Calculated properties

1. Sc8Co3Au3Cu2 (I4/mmm): r2SCAN (remark: doubtful: it includes the strain energy of another functional's geometry) energy of mixing ΔE_mix (reference states: Sc4Au3Cu and Sc4Co3Cu, both in space group P4/mmm) 81.26 meV atom⁻¹